Computed values

We ran r²SCAN+D3(BJ) on rhombohedral TeSe2 (space group R-3m) (+3% biaxial (0001) strain at constant perpendicular cell length) and found that its total energy per atom referenced to zero strain is 15.11 meV per atom and its half-trace of the in-plane stress tensor (compression negative) is 2.756 GPa.

We ran r²SCAN+rVV10 on rhombohedral Mo2Zr2C3 (space group R-3m) and found that its calculated E_gap is 0.00 eV.

We ran PBEsol on PtPdAgSb (space group F-43m) (remark: without LO-TO splitting) and found that its top zone-centre optical mode is 155 cm⁻¹.

When orthorhombic GaCuHf2 (space group Amm2) is calculated with LDA, the mean density of states in a window of roughly ±0.2 eV centred on E_F is 0.943 states/eV per atom and the average Fermi velocity is 3.223 10⁵ m/s.